PBEsol run on L12 Rh3Ti finished: density of states within about 0.4 eV of the Fermi level = 0.890 states/eV per atom
PBEsol run on CoCaF4 (#88) (remark: doubtful: the cell is unstable against strain in DFT) finished: elastic constant C11 = 118.6 GPa, elastic constant C12 = 58.89 GPa, elastic constant C13 = 35.11 GPa, elastic constant C33 = 105.5 GPa, elastic constant C44 = 15.12 GPa